Calculated properties

When an O atom (bonded to 1 Ga and 3 Zn at 1.92 to 2.06 Å) in a-InGaZnO4 (cooling rate 270 K/ps) (defect-free, quenched sample 1) is calculated with HSE06 on r2SCAN geometries (remark: such values missed their lab check; a learned potential made the glass), the electric quadrupole coupling constant C_Q of the O-17 nucleus is -3.31 MHz.